DFT results

When TaMoN [P4/nmm] is calculated with hybrid DFT (HSE06), the density of states within about 0.2 eV of the Fermi energy is 0.216 states/eV per atom.
We ran r2SCAN+SOC on a (100) slab of tetragonal IrAu2Zn5 [I4/mmm] (4.0-Å-thick slab) and found that its density of states within about 0.2 eV of the Fermi energy is 0.319 states/eV per atom.
We ran rMS-RPBEl on a (10-11) slab of trigonal indium(I) selenide [P-3m1] (8.9-Å-thick slab) and found that its density of states within about 0.2 eV of the Fermi energy is 0.351 states/eV per atom.
We ran DFT (PBEsol) on the (010) surface of RuCoCu2Al5 [Imm2] (18.5 Å film) and found that its density of states within about 0.2 eV of the Fermi energy is 0.621 states/eV per atom, its spin polarisation near the Fermi level is -8.32 % and its largest local spin magnetic moment μ_spin is 0.993 Bohr magnetons.
When a (010) slab of orthorhombic Pd2Sn [Pnma] (8.7-Å-thick slab) is calculated with BLYP, the density of states within about 0.2 eV of the Fermi energy is 0.526 states/eV per atom.
We ran DFT (r2SCAN) on a (10-10) slab of rhombohedral Sc4RhPd2Ga [R-3m] (6.7-Å-thick slab) and found that its density of states within about 0.2 eV of the Fermi energy is 0.724 states/eV per atom.
We ran DFT (r2SCAN) on CoNiAs [F-43m] and found that its density of states within about 0.2 eV of the Fermi energy is 0.741 states/eV per atom and its avg. Fermi velocity v_F is 3.137 10⁵ m/s.
We ran PBEsol+D3 on the (11-20) surface of InGa4Bi [P6/mmm] (9.5 Å film) (remark: doubtful) and found that its density of states within about 0.2 eV of the Fermi energy is 0.377 states/eV per atom.
We ran DFT (r2SCAN) on a (100) slab of tetragonal RhGa3 [P42/mnm] (12.9-Å-thick slab) and found that its density of states within about 0.2 eV of the Fermi energy is 0.356 states/eV per atom.
When a thin (001)-oriented layer of Mg2Sc2Zr (ca. 11 Å thick, in the ordered crystal's own setting, outermost Mg sites occupied by Hg) is calculated with DFT (PBEsol), the density of states within about 0.2 eV of the Fermi energy is 1.242 states/eV per atom.
When a (100) slab of tetragonal FeCoPt2 [I4/mmm] (5.7-Å-thick slab) is calculated with DFT (r2SCAN), the density of states within about 0.2 eV of the Fermi energy is 0.702 states/eV per atom, the spin polarisation near the Fermi level is -59.02 % and the largest local spin magnetic moment μ_spin is 3.412 Bohr magnetons.
When Ru4AuAl5 [P4/mmm] is calculated with DFT (PBEsol), the density of states within about 0.2 eV of the Fermi energy is 0.541 states/eV per atom.
We ran DFT (LDA) on monoclinic Ta2Co3Cu3 [Cm] and found that its density of states within about 0.2 eV of the Fermi energy is 0.471 states/eV per atom.
We ran DFT (PBEsol) on the (010) surface of LaIrIn2 [Cmcm] (15.3 Å film) and found that its density of states within about 0.2 eV of the Fermi energy is 0.556 states/eV per atom.
We ran MS1 on the (0001) surface of Pd [R-3m] (13.6 Å film) and found that its density of states within about 0.2 eV of the Fermi energy is 1.905 states/eV per atom.
We ran hybrid DFT (HSE06) on a (010) slab of orthorhombic MgZr3Pt2PdAl2 [Amm2] (6.2-Å-thick slab) (remark: doubtful) and found that its density of states within about 0.2 eV of the Fermi energy is 0.728 states/eV per atom.
We ran DFT (LDA) on a (11-20) slab of rhombohedral Ag3Cu2Al2 [R3m] (5.6-Å-thick slab) (remark: doubtful) and found that its density of states within about 0.2 eV of the Fermi energy is 0.309 states/eV per atom.
When rhombohedral LaAg2Zn [R-3m] is calculated with DFT (PBEsol), the density of states within about 0.2 eV of the Fermi energy is 0.701 states/eV per atom, the avg. Fermi velocity v_F is 4.814 10⁵ m/s, the shear modulus (VRH average) is 25.29 GPa, the Young's modulus E in the Hill approximation is 67.76 GPa, the C11 is 121.1 GPa and the C12 is 63.75 GPa.
We ran BEEF-vdW on trigonal Hg2NbF6 [P-31m] and found that its density of states within about 0.2 eV of the Fermi energy is 0.070 states/eV per atom.
We ran HSEsol on a (10-10) slab of rhombohedral CaPd4Ga2Al [R-3m] (6.2-Å-thick slab) and found that its density of states within about 0.2 eV of the Fermi energy is 0.380 states/eV per atom.
We ran DFT (r2SCAN) on a (100) slab of orthorhombic YGa4 [Imma] (8.8-Å-thick slab) (remark: doubtful) and found that its density of states within about 0.2 eV of the Fermi energy is 0.375 states/eV per atom.
When the (101) surface of BaYCo4P4 [P4/mmm] (3.5 Å film) is calculated with TASK, the density of states within about 0.2 eV of the Fermi energy is 0.538 states/eV per atom, the spin polarisation near the Fermi level is -36.21 % and the largest local spin magnetic moment μ_spin is 1.209 Bohr magnetons.
We ran r2SCAN+rVV10 on a (100) slab of tetragonal TiCuGeSi [P4/nmm] (7.2-Å-thick slab) (remark: doubtful) and found that its density of states within about 0.2 eV of the Fermi energy is 0.567 states/eV per atom.
We ran WC on the (110) surface of ZrTiCoPd [P4mm] (8.3 Å film) and found that its density of states within about 0.2 eV of the Fermi energy is 0.917 states/eV per atom.